Calculated properties

Q: What does r²SCAN+U give for the (111) facet of double perovskite barium nickel tungstate (terminated by a half layer of Ni, with BaO₃ beneath)?
A: The surface energy is 1.07 J/m².

Q: What does r²SCAN with HSE06 band edges give for a Bi vacancy in monoclinic Ag₃BiCd₂O₆ in C2/m?
A: The number of unpaired electrons (q = +1) is 0.00 and the number of unpaired electrons (q = 0) is 1.